Calculated properties

According to rev-vdW-DF2, Al(hfac)(CH3)2 adsorbed on Ru(0001) (hfac: hexafluoroacetylacetonate) (remark: this method missed its lab check on binding energies; some starts fell apart, so it may be short-lived) has an adsorption Gibbs free energy ΔG_ads(T, p) at T = 200 °C and p = 10 Pa, harmonic approximation of -1.13 eV, an adsorption Gibbs free energy ΔG_ads(T, p) at T = 300 °C and p = 10 Pa, harmonic approximation of -0.77 eV and an adsorption Gibbs free energy ΔG_ads(T, p) at T = 400 °C and p = 10 Pa, harmonic approximation of -0.43 eV.
At the RPBE//r²SCAN+rVV10 level, the reaction H(surface) + 1/2 F2(g) → F(surface) + 1/2 H2(g) on Si(110), with one H on each top Si atom, after replacing 2.4 H per nm² by F (1.25 nm² cell) (remark: r2SCAN+rVV10 missed its lab check on metals) shows a ΔEr averaged over coverage from 0 to this value of -3.54 eV.
At the PBEsol on r²SCAN geometries level, Zr on Ti's site in amorphous TiN (mean over sites) (remark: not checked against measurements; a learned potential made the glass) shows an E_sub (vs. bulk Zr and bulk Ti) of -0.02 eV.
According to ωB97M-V//r²SCAN+rVV10, atomic O adsorbed on Si0.5Ge0.5(100), with OH on each dimer's Si and H on its Ge, on alternate sides of the row (surface concentration 0.82E14 cm-2) (remark: not checked against measurements; one random arrangement of the alloy; a bond of the surface opens) has an adsorption energy (negative if bound) of -6.81 eV and an adsorption energy relative to ½ O2 of -4.13 eV.